Calculated properties

MS2 gives Ba4Ag3Si20 [Pm-3n] a formation energy of -0.14 eV per atom.

r²SCAN+rVV10 gives AgCuReCl₆ [P2₁, No. 4] a formation energy of -0.79 eV per atom.

r²SCAN gives BiAsO₄ [I4₁/a, No. 88] a formation energy of -1.43 eV per atom. As measured, BiAsO4 (phase not stated) has a formation enthalpy of -795.21 kJ/mol (298.15 K).

r²SCAN+rVV10 predicts that NaGe₃₀MoTe₈Se₂₄ [R3m, No. 160] has a formation energy of -0.15 eV per atom.

HSE predicts that Zr₃Sn₇O₂₀ [P2/c, No. 13] has a formation energy of -2.23 eV per atom.

HSE06+D3 gives Li₂CdSiTe₄ [C2/m, No. 12] a formation energy of -0.49 eV per atom.

r²SCAN+U predicts that CsCuWMo2O10 [P21/m] has a formation energy of -1.93 eV per atom.

r²SCAN gives LuV₆S₈ [P-3m1, No. 164] a formation energy of -1.45 eV per atom.

r²SCAN+rVV10 gives LiVSi₂N₄ [P6₃/mmc, No. 194] a formation energy of -1.13 eV per atom.

r²SCAN gives BaLaZr₃Os₂SnS [P4/nmm, No. 129] a formation energy of -1.03 eV per atom.

r²SCAN gives Sr₁₉In₁₃ [P4/m, No. 83] a formation energy of -0.45 eV per atom.

r²SCAN predicts that Ca₉Ir [P-3m1, No. 164] has a formation energy of -0.01 eV per atom.